DFT results

Calculations on Sn<sub>2</sub>O(CN<sub>2</sub>) (tin(II) oxide carbodiimide) (Pccn, #56) with DFT (r2SCAN) yield a square root of the per-axis mean-square displacement (MSD) of Sn at 298 K of 0.120 Å, a square root of the per-axis mean-square displacement (MSD) of C at 298 K of 0.116 Å, a square root of the per-axis mean-square displacement (MSD) of O at 298 K of 0.119 Å and a square root of the per-axis mean-square displacement (MSD) of N at 298 K of 0.136 Å.
With DFT (r2SCAN), we obtain for CaFe2PN (Cmcm) a square root of the per-axis mean-square displacement (MSD) of Ca at 298 K of 0.071 Å, a square root of the per-axis mean-square displacement (MSD) of Fe at 298 K of 0.067 Å, a square root of the per-axis mean-square displacement (MSD) of P at 298 K of 0.067 Å and a square root of the per-axis mean-square displacement (MSD) of N at 298 K of 0.071 Å.